Simulation summary

| Crystal | Space group | Case | Functional | Remark | Computed band gap [eV] | experiment |
|---|---|---|---|---|---|---|
| rhombohedral Cu4Fe3 | R3 | keeping the Fe3Ni4 lattice | HSE06 | - | 0.00 | - |
| rhombohedral Sn4Ag3 | R-3m | keeping the Ag3Al4 lattice | r²SCAN-L | - | 0.00 | - |
| cubic Nb7Ge | Pm-3 | - | HSE06 | - | 0.00 | - |
| trigonal Mn4VTi | P-3m1 | - | HSE06 | - | 0.00 | - |
| SrBi2O6 | P-31m | at 2.5 GPa | HSE06 | - | 2.95 | SrBi2O6 (P-31m) at ambient pressure: optical gap 2.0 eV (diffuse reflectance) |
| tetragonal Sn3Ca4O10 | I4/mmm | - | SCAN0 | - | 5.05 | - |
| CaP2O4 | I4/mmm | - | r²SCAN | doubtful: two programs disagree under PBEsol | 1.37 | - |
| Sn3GeSe4 | R3m | +0.5% uniaxial strain along [0001] | PBEsol | - | 0.00 | - |